First-principles data

* monoclinic HfO2, S(O)-Sn(Hf), charge +1, spin 1/2, on the O site with 3 Hf at a mean 2.08 Å, about C1 symmetry, nucleus: Hf with 7 O at 2.05 to 2.31 Å and 1 S at 2.88 Å, 2.88 Å from the atom with the most spin: r²SCAN on HSE06 geometries (remark: this charge is never the stable one; the isotropic part lacks core polarization) isotropic hyperfine coupling constant of ¹⁷⁷Hf -11.5 MHz, ¹⁷⁷Hf anisotropic hyperfine parameter b (A∥ = a + 2b) 0.35 MHz